{"formula": "MgRhPdGa", "sg": "F4̄3m", "case": "neutral Ga on the Pd site (Ga(Pd)), 32-atom cell, from the pure elements", "xc": "DFT (LDA)", "remark": "doubtful: it includes the strain energy of another functional's geometry", "energy of formation [eV]": 1.89}
{"formula": "TiZnGa", "sg": "P6̄m2", "case": "neutral Ga on the Ti site (Ga(Ti)), 36-atom cell, from the pure elements", "xc": "hybrid DFT (HSE06)", "remark": "doubtful: it includes the strain energy of another functional's geometry", "energy of formation [eV]": 1.61}
{"formula": "ZnBr₂", "case": "neutral Zn on the Br site (Zn(Br)) in a sheet, 36-atom cell, Zn-rich", "xc": "DFT (LDA)", "remark": "doubtful: it includes the strain energy of another functional's geometry", "energy of formation [eV]": 2.18}
{"formula": "RbLiTe", "sg": "P4/nmm", "case": "neutral H interstitial (Hᵢ), 48-atom cell, from the pure elements", "xc": "MACE-MPA-0 (machine-learned potential)", "energy of formation [eV]": 0.96}
{"formula": "FeNi₆Ge", "sg": "P4/mmm", "case": "neutral Ni-site vacancy (V(Ni)) (next to 4 Fe and 8 Ni), 32-atom cell, from the pure elements", "xc": "rev-vdW-DF2", "remark": "doubtful: it includes the strain energy of another functional's geometry", "energy of formation [eV]": 1.88}
{"formula": "Hf₃Zr₄TiN₈", "sg": "Cm", "case": "neutral Zr-site vacancy (V(Zr)) (site 3 of 4), 48-atom cell, from the pure elements", "xc": "PET-OMAD-S (machine-learned potential)", "energy of formation [eV]": 3.29}
{"formula": "Zn3SSe2", "sg": "Cm", "case": "neutral S-on-Se antisite (site 3 of 4), 36-atom cell, from the pure elements", "xc": "DFT-PBEsol", "energy of formation [eV]": -0.28}
{"formula": "Ta₃RuSe₈", "sg": "Cm", "case": "neutral Ta-site vacancy (V(Ta)) (site 1 of 2), 24-atom cell, from the pure elements", "xc": "r²SCAN+rVV10", "energy of formation [eV]": 5.14}